At the transition-state theory on r2SCAN+rVV10 level, the reaction Ru(acac)2(CO)2 → Ru(acac)2(CO)* + CO (Ru(acac)2(CO)2 = bis(acetylacetonato)dicarbonylruthenium) at a full inhibitor layer of bis(dimethylamino)dimethylsilane (bound by SiMe2(NMe2)2 + H* → SiC4H12N* + C2H7N; 2.1 per nm²), less one molecule per cell, on amorphous SiO2 with 4.1 OH/nm² (1.45 nm² cell, gas at 10 Pa) (remark: not checked against measurements; an unconfirmed saddle; one patch of a glass that a learned potential made; the reference layer relaxed to a lower form; the slab has a lower form; with estimated vibrations) shows a log10 of the attempt frequency for reaction from the adsorbed state in s⁻¹ at 250 °C of 11.0 and a log10 k_fwd (k_fwd in s⁻¹, adsorbed reactant) at 250 °C of -12.4.
At the transition-state theory on r2SCAN+rVV10 level, the reaction [C4H4S]* + Ru(tmm)(CO)3 → [C4H4S]Ru(tmm)(CO)2* + CO (Ru(tmm)(CO)3 = tricarbonyl(trimethylenemethane)ruthenium) at a full inhibitor layer of thiophene (bound by thiophene → C4H4S*; 2.5 per nm²), less one molecule per cell, on bare Ru(0001) slab (1.57 nm² cell, gas at 10 Pa) (remark: not checked against measurements; from a constrained structure, not a true saddle; the top may be a constrained point on the way into the layer; with estimated vibrations) shows a log10 of the attempt frequency for reaction from the adsorbed state in s⁻¹ at 250 °C of 12.1 and a log10 k_fwd (k_fwd in s⁻¹, adsorbed reactant) at 250 °C of 8.5.
At the transition-state theory on r2SCAN+rVV10 level, the reaction MoOF4 → MoF4* + O* at a full inhibitor layer of acetylacetone (enol) (bound by Hacac → C5H7O2* + ½ H2; 2.7 per nm²) on bare W(110) slab (1.48 nm² cell, gas at 10 Pa) (remark: not checked against measurements; from a constrained structure, not a true saddle; the adsorbed precursor is ionized, so this holds only at about one per cell; with estimated vibrations) shows a log10 of the attempt frequency for reaction from the adsorbed state in s⁻¹ at 400 °C of 10.7 and a log10 k_fwd (k_fwd in s⁻¹, adsorbed reactant) at 400 °C of 0.9.
At the transition-state theory on r2SCAN+rVV10 level, the reaction Ru(tmm)(CO)3 → Ru(tmm)(CO)2* + CO* (Ru(tmm)(CO)3 = tricarbonyl(trimethylenemethane)ruthenium) at a full inhibitor layer of butanal (bound by butanal → C4H7O* + ½ H2; 5.6 per nm²), less one molecule per cell, on clean TiN(100) (1.78 nm² cell, gas at 10 Pa) (remark: not checked against measurements; with estimated vibrations) shows a log10 of the attempt frequency for reaction from the adsorbed state in s⁻¹ at 250 °C of 11.3 and a log10 k_fwd (k_fwd in s⁻¹, adsorbed reactant) at 250 °C of -11.8.